First-principles data

We ran transition-state theory on optB88-vdW//r2SCAN+rVV10 on the reaction [C2H3O2]* + HfCl4 → Cl* + [C2H3O2]HfCl3* at a full inhibitor layer of acetic acid (bound by AcOH + OH* → C2H3O2* + H2O; 4.1 per nm²) on amorphous MoO3 with 4.1 × 10¹⁴ OH/cm² (model of Mo native oxide) (at a gas pressure of 10 Pa, in a 1.46 nm² simulation cell) (remark: not checked against measurements; a lower path may exist; a structure isn't fully relaxed; from a constrained structure, not a true saddle; one patch of a glass that a learned potential made; other bonds change too; the reference layer relaxed to a lower form; with estimated vibrations) and found that its Arrhenius E_a of the reaction from the adsorbed state at 250 °C is 0.87 eV, its log10 of the rate constant from the adsorbed state in s⁻¹ at 250 °C is 4.7 and its log10 of the gross forward rate per site in s⁻¹ at 250 °C, not corrected for the reverse reaction is 3.0.